First-principles data

1. germanium vacancy close to the interface between SiO$_{2}$ and Si$_{0.5}$Ge$_{0.5}$(001) strained to the Si lattice constant, 9.0 Å into the Si0.5Ge0.5 from interface 2, at a site bonded to 2 Ge + 2 Si: HISS (remark: one site in one model; a nearby site is lower; a lower state of another sort isn't counted; the defect moves or rebonds away from this site; not converged with the cell's size; the same calculation in HSE06 missed its lab check) effective correlation energy U (charge -2) 0.64 eV, effective correlation energy U (charge -3) 0.30 eV
2. near-interface carbon interstitial in SiO$_{2}$/4H-SiC(11$\bar{2}$0), 4.7 Å into the amorphous SiO2 from interface 1, bonded to 2 O + 1 Si at charge +2, bonded to 1 O + 2 Si at charge -2: DFT-HSE06 (remark: one site in one model; includes a wider rearrangement of the stack; the defect moves or rebonds away from this site; not converged with the cell's size; its depth differs with its charge; this method missed its lab check) effective correlation energy U (charge 0) 1.93 eV